crystal	symmetry	system	method	result
B31 rhodium germanide	-	+2.4% shear strain between [001] and [010]	PET-OMAD-S (machine-learned potential)	elastic strain energy 1.724 meV per atom; τ_shear 1.640 GPa
β-silicon nitride	-	+1.2% biaxial strain in the (0001) plane	non-SCC DFTB (tight binding)	elastic strain energy 5.707 meV per atom; average in-plane stress (tensile positive) 7.152 GPa
Ba8As4OH2	I4/mmm, tetragonal	-0.5% uniaxial strain along [001]	SevenNet-0 (machine-learned potential)	elastic strain energy 0.140 meV per atom; tension-positive uniaxial stress -0.273 GPa
macedonite (lead titanate)	-	+2.4% biaxial strain in the (001) plane	LDA	elastic strain energy 12.39 meV per atom; average in-plane stress (tensile positive) 7.014 GPa
δ-WN	P-6m2	-1% uniaxial strain along [1-100]	PET-OMat-S (machine-learned potential)	elastic strain energy 1.408 meV per atom; tension-positive uniaxial stress -4.719 GPa
In2GaSbAs2	P3m1, trigonal	+1.6% uniaxial strain along [0001], other dimensions held	SevenNet-0 (machine-learned potential)	elastic strain energy 1.680 meV per atom; tension-positive uniaxial stress 1.115 GPa
Ge2SiN4	R3m, rhombohedral	+4.5% biaxial strain in the (11-20) plane	GGA-PBEsol	elastic strain energy 66.63 meV per atom; average in-plane stress (tensile positive) 23.36 GPa
TaW2MoSe8	Pmm2, orthorhombic	+1% biaxial strain in the (010) plane	PBE+D3(BJ)	elastic strain energy 2.697 meV per atom; average in-plane stress (tensile positive) 2.164 GPa
AgAlSeS	I212121	-2% biaxial strain in the (001) plane	GGA-PBE	elastic strain energy 3.456 meV per atom; average in-plane stress (tensile positive) -1.189 GPa
WMoIrCoCu4	Amm2	+1% biaxial strain in the (001) plane, other dimensions held	PET-OMat-S (machine-learned potential)	elastic strain energy 3.572 meV per atom; average in-plane stress (tensile positive) 4.135 GPa
W2S3Se	-	sheet, +1% uniaxial strain in its plane, at right angles to a shortest lattice vector	CHGNet 0.3.0+D3(BJ) (machine-learned potential)	elastic strain energy 0.724 meV per atom; uniaxial stress (tension positive) 0.759 N/m
Ge2CO2	-	isolated sheet, -1.5% biaxial strain in its plane	PBE+D3(BJ)	elastic strain energy 5.223 meV per atom; mean in-plane 2D stress (positive = tensile) -2.882 N/m
Mg2ZnO3	I4/mmm, tetragonal	-1.6% uniaxial strain along [100]	SevenNet-0 (machine-learned potential)	elastic strain energy 1.841 meV per atom; tension-positive uniaxial stress -3.748 GPa
Sn5Ge3O8	Imm2, orthorhombic	+2.25% biaxial strain in the (001) plane	rVV10	elastic strain energy 8.607 meV per atom; average in-plane stress (tensile positive) 3.399 GPa
GeSi3	P2/m, monoclinic	+2.4% biaxial strain in the (001) plane	Tersoff (force field)	elastic strain energy 13.44 meV per atom; average in-plane stress (tensile positive) 4.216 GPa
K2NiF4-type barium orthostannate	-	-1.5% biaxial strain in the (110) plane	rigid-ion Morse (force field)	elastic strain energy 5.181 meV per atom; average in-plane stress (tensile positive) -3.484 GPa